Computed values

DFT-PBEsol gives B3PSb2 (space group P3m1) a direction-averaged hole mass m_h (harmonic mean) of 0.231 m₀.